formula & symmetry & case & functional & remark & result \\
\hline
α-SnO & No. 129 & (N$_\text{O}$–V$_\text{O}$) defect complex, q = +1, point group C1 & DFT-r2SCAN & - & average N–Sn bond length over 2 bonds to the defect N 2.151 Å; total spin moment m$_{spin}$ 0 Bohr magnetons \\
an In vacancy near the interface of Al2O3 on In-terminated InP(001) & - & 9.4 Å into the InP from interface 2, the lower cation-terminated (001) face of InP against Al2O3, at a site bonded to 4 P, Fermi level at the VBM of InP, against tetragonal In & HISS & one site in one model; a hybrid's energy for a metal is a doubtful reference; not checked against measurements & defect formation energy in charge state -2 6.79 eV; defect formation energy in charge state -3 8.11 eV \\
wurtzite AlN & P63mc & Be on Al's site next to Mg on Al's site, in its lowest form at each charge & DFT-r2SCAN & not checked against measurements & P$_{min}$ (q = 0), lowest principal value of the elastic dipole tensor P$_{ij}$ (P > 0 for expansion) 1.7 eV; intermediate principal elastic dipole component, charge 0 (sign convention: positive = expansive) 5.0 eV; maximum eigenvalue of the elastic dipole tensor P$_{ij}$ for q = 0 (positive = expansive) 6.3 eV \\
the aqueous cleavage of the Al-O bond of Al(OH)F(H2O)-OAl(OH)2(H2O) (a cluster model of Al2O3) by HF2⁻ & - & 3 further explicit waters, etchant at 1 mol/L, a path on which the metal first binds the new group & r²SCAN-D4/SMD//B3LYP-D4 & this method missed its lab check; includes the metal's uptake of water; the metal may hold too few waters; forms with a further bridge, which can be much lower, were left out & ΔG$_{PC}$ relative to isolated reactants (T = 25 °C) -85.7 kJ mol⁻¹ \\
amorphous SiO2 with 4.1 F per nm² & - & ligand transfer F* + SiCl3(CH3) → Cl* + SiFCl2(CH3), which hands Cl to a top Si atom (originally bonded to 3 O and 1 F), 1.45 nm² cell & transition-state theory on HSE06-D3(BJ)//r²SCAN+rVV10 & r2SCAN+rVV10 missed its lab check on barriers; one patch of a glass that a learned potential made; the surface is metastable, as it has a lower form & common logarithm of the reaction frequency per free site in s⁻¹ at 150 °C, gas supplied at 1 Torr -17.3; common logarithm of the reaction frequency per free site in s⁻¹ at 250 °C, gas supplied at 1 Torr -14.0; common logarithm of the reaction frequency per free site in s⁻¹ at 350 °C, gas supplied at 1 Torr -11.6; log10 k (k in s⁻¹) at 150 °C, starting from the adsorbed state -12.3; log10 k (k in s⁻¹) at 250 °C, starting from the adsorbed state -7.8; log10 k (k in s⁻¹) at 350 °C, starting from the adsorbed state -4.7 \\
4H-SiC & P63mc & As on Si's site next to P on C's site, on the hexagonal site of C and the quasi-cubic site of Si, net spin 1 μB at charge +1 and 0 μB at charge 0 & DFT-HSE06 & one charge is never the lowest (negative U); the same atoms are lower as another defect; such barriers missed their lab check, and real ones can be far lower & E$_{b}$ (Marcus), electron capture, q = +1 0.00 eV; classical hole trapping barrier from configuration-coordinate potential energy curves, defect charge 0 before capture 2.03 eV; Marcus-theory energy barrier to hole capture, initial charge 0 1.34 eV \\
cleavage of RuCl₂(CO)₃* into RuCl(CO)₃* + Cl* on a RuAl(100) slab terminated by Al and pre-covered by 1.9 CH₃CH(CH₂)CH₃ per nm² & - & periodic surface cell of 1.07 square nanometres & harmonic transition-state theory on RPBE//rev-vdW-DF2 & no saddle was found on the path; may be too fast, as any rise to the separated fragments isn't counted & log10 of the reactive sticking probability at 300 °C, assuming no blocking by the layer 0.0 \\
reaction Ni(acac)2* → Ni(acac)* + acac* on Ni/Si-terminated NiSi(111) precovered with 2.6 N(CH3)2 per nm² & - & 1.54 nm² cell, acac: acetylacetonate & r²SCAN+rVV10//rev-vdW-DF2 & the same calculation in rev-vdW-DF2 missed its lab check on clean surfaces' barriers; the layer rearranges into a higher form than its reference, and a lower one may exist; a lower path may have been missed; any barrier to entering the layer is left out; DFT didn't follow the whole path; the top lies below the separated reactants or products & E$_{TS}$ relative to the gas-phase reactant -1.41 eV \\
hexagonal GaN (gallium nitride) & No. 186 & Zn_Ga at the perfect basal screw dislocation, Burgers vector 1/3⟨11-20⟩, line along ⟨11-20⟩, core structure: shuffle set, in the middle of a six-membered ring, one defect per 12.7 Å of line & HSE06 on r²SCAN geometries & the same calculation in r2SCAN missed its lab check in Si & E$_{b}$ to the dislocation (E$_{b}$ > 0 attractive), E$_{F}$ − E$_{VBM}$ = 0.16 eV 1.01 eV; E$_{b}$ to the dislocation (E$_{b}$ > 0 attractive), E$_{F}$ − E$_{VBM}$ = 2.98 eV 0.52 eV \\
clean (0001) surface of ruthenium & - & band of the Ru-O stretch of O bonded to C and Ru (one mode per cell) at the reacting site after the step CoCp(CO)2 → Co(C5H5)(CO)* + CO*, supercell cross-section 1.0 nm² & r²SCAN+rVV10 & such values missed their lab check in r2SCAN+rVV10; the product may have lower forms & harmonic frequency 317 1/cm; harmonic frequency of the deuterated isotopologue (D replacing H) 316 1/cm \\
step HCl* → Cl* + H* on the Si-terminated PtSi(011) surface, axes b < a < c, with a Pt precoverage of 7.6 nm⁻² & - & cell cross-section 1.58 nm^2 & harmonic transition-state theory on r²SCAN+rVV10//rev-vdW-DF2 & the same calculation in rev-vdW-DF2 missed its lab check on clean surfaces' barriers; the layer has a lower arrangement that the search missed; the saddle has no imaginary mode on a rigid slab & log10 of the reactive sticking coefficient at 300 °C -0.1 \\
reaction Ir(EtCp)(chd)* + O* → Ir(EtCp)* + cyclo[CH(O)CHCH2CH2CHCH]* on Ir(111) precovered with 7.4 O per nm² & - & 1.61 nm² cell, chd: 1,3-cyclohexadiene & rev-vdW-DF2 & this method missed its lab check on clean surfaces' barriers; includes a transfer of charge that depends on the cell, and is probably overstated; an adsorbed state may be short-lived; DFT didn't follow the whole path & E$_{a}$ relative to separately adsorbed reactants 1.39 eV \\
pristine InP(110) surface & - & reaction AlMe3 → AlMe2* + Me* (dissociative adsorption), periodic surface cell, 1.47 nm² & RPBE//r²SCAN+rVV10 & not checked against measurements & adsorption energy prior to reaction, negative for binding -0.22 eV; energy change on going from the separated reactants to the product -0.08 eV; reaction energy for the lowest-energy site found, from separated reactants to product -0.37 eV \\
amorphous oxide of In and Zn in the atomic ratio 1:3 & - & Zn atom (bonded to 4 O; 2.25 Å from the defect) at an O vacancy (charge +2; the missing O was bonded to 4 Zn; nearest metals Zn at 2.2 Å, Zn at 2.4 Å, Zn at 2.5 Å, Zn at 2.8 Å and Zn at 3.5 Å) & DFT-r2SCAN & not checked against measurements; a learned potential made the glass; without the cell's charged background, about 0.2 eV higher per unit of positive charge; with the core hole its sign may differ & initial-state contribution to the Zn 1s binding energy shift from the average over Zn atoms in the defect-free film 0.58 eV; defect-induced initial-state shift in the Zn 1s binding energy of the same atom 0.74 eV \\
amorphous In-Ga oxide (In:Ga = 2:1) & - & Ga atom (bonded to 5 O; 1.85 Å from the defect) at an O vacancy (charge 0; the missing O was bonded to 2 In and 2 Ga; nearest metals In at 1.8 Å, Ga at 1.8 Å, In at 2.1 Å, Ga at 2.3 Å and Ga at 3.7 Å) & LAK on r²SCAN geometries & such values missed their lab check; a learned potential made the glass & ⁷¹Ga QCC (C_Q) 13.8 MHz \\
V_Si + 3 H near the SiO$_{2}$/Si(001) interface (model 2) & - & 2.7 Å from interface 1 on the Si side & DFT-r2SCAN & one site in one model; this method missed its lab check & relaxed Si-H bond length, charge 0 1.500 Å; harmonic Si-H stretch wavenumber, charge state 0 2111 1/cm; anharmonic Si-H stretch wavenumber, charge state 0 2032 1/cm; harmonic Si–deuterium stretch wavenumber, q = 0 1519 1/cm; anharmonic Si-D LVM wavenumber, q = 0 1478 1/cm \\
zinc blende GaAs & No. 216 & Ni$_\text{Ga}$, charge state 0, 3 unpaired spins, defect concentration 1e20 cm⁻³ & HSE06 (partly with r²SCAN force constants) + T-matrix and Boltzmann transport & the same calculation in r2SCAN missed its lab check; leaves out scattering by the defect's spin or reorientation; from a small supercell, whose images affect the defect strongly & average phonon-defect scattering rate at 0.5 THz 0.043 ns⁻¹; average phonon-defect scattering rate at 1 THz 1.5 ns⁻¹; average phonon-defect scattering rate at 1.5 THz 24 ns⁻¹; average phonon-defect scattering rate at 2 THz 25 ns⁻¹; average phonon-defect scattering rate at 3 THz 38 ns⁻¹; average phonon-defect scattering rate at 4 THz 8.8 ns⁻¹ \\
amorphous oxide of Ga and Zn in the atomic ratio 1:2 & - & O atom (bonded to 1 Ga and 2 Zn; 3.64 Å from the defect) at an O vacancy (charge +2; the missing O was bonded to 1 Ga and 2 Zn; nearest metals Ga at 1.9 Å, Zn at 2.6 Å, Zn at 3.0 Å, Ga at 3.0 Å and Zn at 3.6 Å) & DFT-r2SCAN & such values missed their lab check; a learned potential made the glass & ¹⁷O quadrupole coupling constant (C_Q) 5.05 MHz; quadrupolar asymmetry parameter η$_{Q}$ 0.60 \\
clean amorphous InGaZnO$_{4}$ surface & - & band of the symmetric Zn-O stretch of O bonded to Al and three Zn (mixed with the motion of the slab's own bonds; one mode per cell) at the reacting site before the step AlMe2* → AlMe* + Me* (earlier: AlMe3 monomer dissociates at its bond to Me), supercell cross-section 1.2 nm² & rev-vdW-DF2 & not checked against measurements; one small patch, and a learned potential made the glass; less sure, as it couples to atoms that were held & infrared intensity per cell for polarization perpendicular to the surface 11 km/mol \\
cobalt cluster (n = 3) on a bare TaN(100) substrate in the distorted cubic phase & - & lowest-energy geometry found, no chemical reaction with the support & DFT-PBEsol & the same calculation in r2SCAN+rVV10 missed its lab check; the intact adatom is only metastable; a soft, vacancy-free slab, unlike the real crystal & E$_{b}$/n relative to isolated adatoms (positive = attractive) 0.52 eV; reaction energy for cluster(N) → cluster(N−1) + isolated adatom, all adsorbed 0.72 eV \\
amorphous oxide of In and Zn in the atomic ratio 1:2 & - & Zn atom (with a share of the trapped electrons; neighbours O at 1.96, 2.04 and 2.17 Å; nearest metal Zn at 2.48 Å; 4.04 Å from the defect) at interstitial H (charge -1; as a hydroxyl; nearest metals Zn at 2.5 Å, Zn at 2.6 Å, Zn at 2.6 Å, In at 2.7 Å and In at 2.7 Å) & HSE06 ΔSCF on r²SCAN geometries & not checked against measurements; a learned potential made the glass; it may ionize in a larger cell; metals trap two of the electrons, and in HSE06 such forms are almost never as stable as charge +1; includes a lasting rearrangement of the glass; without the cell's charged background, about 0.2 eV higher per unit of positive charge & ΔBE(Zn 2p) relative to the Zn mean in the defect-free film -0.20 eV \\
zinc blende GaP & No. 216 & Os$_\text{Ga}$, charge +1, atom: Ga with 4 P at 2.35 to 2.41 Å, 3.9 Å from the defect & DFT-r2SCAN & - & ground-state Bader charge of Ga 0.78 e; Bader charge difference Δq of Ga (defective minus pristine crystal) -0.02 e \\
H$_{3}$O⁺-mediated Si–Ge bond hydrolysis in SiH(OH)$_{2}$–GeH$_{3}$ (SiGe cluster model) in aqueous solution & - & with 3 extra water molecules treated explicitly, 1 mol L⁻¹ etchant, direct pathway involving no adduct & PBE0-D3(BJ)/SMD//B3LYP-D4 & this method missed its lab check; probably too high, as the hydronium must stay beside the bond; ωB97M-V's barriers for Ge and SiGe are far above those from measured etch rates & maximum Gibbs energy rise from the reactants or any minimum to a later transition state at 25 °C 121.0 kJ mol⁻¹; lg(k/s⁻¹) per bond from Eyring theory at 25 °C and c(etchant) = 1 mol/L -8.4 \\
a single Ga adatom on Cu(110) & - & - & transition-state theory on r²SCAN+rVV10 & this method missed its lab check on barriers; the prefactor is assumed, and may be tenfold off & surface exchange rate per path for the adatom at 25 °C 1.5e+07 s⁻¹; surface exchange rate per path for the adatom at 100 °C 1.6e+08 s⁻¹; surface exchange rate per path for the adatom at 250 °C 2.5e+09 s⁻¹; surface exchange rate per path for the adatom at 400 °C 1.1e+10 s⁻¹ \\